HISS run on C4H14I2CoN2O6 (P21/c) finished: net magnetization = 0.10 μ_B/atom
TASK run on NaDySSe (R3m) finished: net magnetization = 1.25 μ_B/atom